reactant complex for gas-phase oxidative addition of CH3OH to CoCl2 to give CoH(CH3O)Cl2, total spin 3/2 by ωB97X-D3(BJ) => O-H distance (bond that the reaction breaks) 0.97 Å, O-H Mayer bond order (bond that the reaction breaks) 0.95, Co-O distance (bond that the reaction forms) 2.06 Å, Co-O Mayer bond order (bond that the reaction forms) 0.31, Co-H distance (bond that the reaction forms) 2.56 Å, Co-H Mayer bond order (bond that the reaction forms) 0.00